Simulation summary

Hf6Sn2B (P-62m)
functional: r²SCAN
density: 12.27 g/cm³
energy above competing phases: -4 meV/atom
cohesive energy: 6.15 eV/atom
states at Fermi level: 0.42 per eV per atom

sodium silver rhodium oxide (NaAgRh2O4) (P2/m, #10)
functional: r²SCAN
density: 7.32 g/cm³
energy above competing phases: 112 meV/atom
cohesive energy: 4.22 eV/atom

Ca4Mg (P63/mmc)
functional: r²SCAN
density: 1.56 g/cm³
energy above competing phases: 86 meV/atom
cohesive energy: 1.96 eV/atom
states at Fermi level: 1.00 per eV per atom

LiCd2SbI2 (I-4m2)
functional: r2SCAN+rVV10
density: 4.78 g/cm³
energy above competing phases: 38 meV/atom
cohesive energy: 2.29 eV/atom